Calculations on HfS₂Se₂Sn (space group Cm) with HSE06+D3(BJ) yield a theoretical minimum direct energy gap of 1.029 eV.

With B3PW91, we obtain for In5NP3As (space group Imm2) a theoretical minimum direct energy gap of 0.812 eV.

Calculations on LuYTa2O8 (space group P2) with DD-RSH-CAM+SOC yield a theoretical minimum direct energy gap of 7.448 eV.

With DD-r2SCANH, we obtain for Al₃As₆Ga₄P (space group R3m) (+1.5% uniaxial deformation along [0001]) a theoretical minimum direct energy gap of 1.803 eV.